Q: What does PBEsol give for Sc₂Ge₂Te₅ (Cm)?
A: The bulk modulus B is 44 GPa.

Task: estimate the PBEsol result for TiRhAs (F4̄3m).
Answer: directionally averaged hole effective mass (harmonic mean) 0.590 m₀, shear modulus (VRH average) 59.99 GPa, Young's modulus (Voigt–Reuss–Hill average) 161.4 GPa, elastic stiffness constant C11 229.3 GPa and elastic stiffness constant C12 145.3 GPa

Task: estimate the BEEF-vdW result for La₂PtSn₂ (C2/m) (remark: doubtful: it includes the strain energy of another functional's geometry).
Answer: enthalpy of formation -0.9 eV/atom

Task: estimate the r2SCAN result for a Hf₂TiAl₃(101̄0) slab (P6₃/mmc) (4.6 Å thick film).
Answer: avg. NN distance rNN 2.717 Å, separation of the film's two opposite outermost atomic planes 3.307 Å and shortest interatomic distance 2.624 Å

Task: estimate the PET-MAD-S 1.6+D3(BJ) (machine-learned potential) result for the neutral Sbᵢ defect in paraelectric SbSI (24-atom simulation cell, with respect to the elemental phases).
Answer: E_form 2.4 eV

Q: What does r2SCAN+rVV10 give for a Ni₃Si₄(101̄1) slab (R3̄m) (9.3 Å thick film)?
A: The DOS within ~0.2 eV of EF is 0.411 states/eV per atom.

Q: What does PBEsol give for the neutral V(B) defect in Fe₂PdAl₂B₂ (Cmmm) (35-atom simulation cell, with respect to the elemental phases)?
A: The E_form is 0.5 eV.

Task: estimate the r2SCAN result for a neutral Li-on-Ge antisite in LiLuPdGe (F-43m) (32-atom cell).
Answer: average outward relaxation of the first-neighbor shell around the defect 0.029 Å and largest displacement magnitude among host-lattice atoms 0.029 Å

Q: What does r2SCAN give for CoNi₃Cu₄ (R3m)?
A: The enthalpy of formation is 0.1 eV/atom.

Task: estimate the PBEsol+DMFT result for a CoPdP(100) slab (P4/nmm) (5.3 Å thick film).
Answer: maximum long-time d-shell magnetic moment in the paramagnetic phase 0.238 Bohr magnetons, maximum equal-time d-shell moment 1.420 Bohr magnetons and effective mass enhancement 1.337

Task: estimate the HISS result for a NaO(112̄0) slab (P6₃/mmc) (7.4 Å thick film).
Answer: electron affinity χ 0.8 eV

Q: What does PBEsol give for the (100) surface of SrAu5Zn (I-4m2) (10.7 Å film) (remark: doubtful)?
A: The DOS within ~0.2 eV of EF is 0.321 states/eV per atom.

Q: What does rSCAN give for Ba2AuAs (Immm)?
A: The calculated bandgap is 0.8 eV.

Task: estimate the HSE06 result for an AgCu(100) slab (P4/nmm) (7.1 Å thick film).
Answer: DOS within ~0.2 eV of EF 0.240 states/eV per atom

Q: What does PBEsol give for the neutral Ag(V) defect in Ag₂V₃S₆Se (P31m) (calculated in a cell of 36 atoms)?
A: The DOS within ~0.4 eV of EF is 0.309 states/eV per atom.

Task: estimate the r2SCAN+rVV10 result for TaCo (P6₃/mmc).
Answer: enthalpy of formation -0.1 eV/atom